First-principles data

[rev-vdW-DF2] Ti(NH2)Br3(ads) on TiN(100) with N/Ti termination: d_min(Ti–N), adsorbate Ti to surface N = 1.95 Å, minimum Ti(ads)-Ti(surf) bond distance = 2.95 Å, d_min(Br–Ti), adsorbate Br to surface Ti = 2.69 Å, d_min(N–Ti), adsorbate N to surface Ti = 2.17 Å, maximum Ti-Br bond length within the adsorbate = 2.57 Å, internal Ti-N bond length of the adsorbate = 2.06 Å